HSE06 predicts that Ba2SrAu3Zn6Ga3 [Fmm2] (remark: doubtful: it includes the strain energy of another functional's geometry) has an energy relative to the composition-weighted average of BaAuZn$_2$Ga and SrAuZn$_2$Ga in their I4mm forms of 0.421 meV per atom. MACE-MPA-0 (machine-learned potential) gives BaSr$_2$Au$_3$Zn$_6$Ga$_3$ [#42] (remark: doubtful) an energy relative to the composition-weighted average of BaAuZn$_2$Ga and SrAuZn$_2$Ga in their I4mm forms of 1.179 meV per atom.